Calculated properties

interstitial H near the interface of Al2O3 on cation-terminated In0.5Ga0.5As(001), 4.3 Å into the In0.5Ga0.5As from interface 1, the upper cation-terminated (001) face of In0.5Ga0.5As against Al2O3, bonded to 1 As at charge +1, bonded to 1 Ga at charge -1 by HISS (remark: one site in one model; shallow levels aren't counted; its depth differs with its charge) => stable charge across the gap of In0.5Ga0.5As 1 e